Computed values

monoclinic Sn<sub>3</sub>S<sub>5</sub>Se in Cm, two-dimensional (2D) nanosheet, 1L / PBE+D3(BJ) / energy of cleavage: 0.32 J/m^2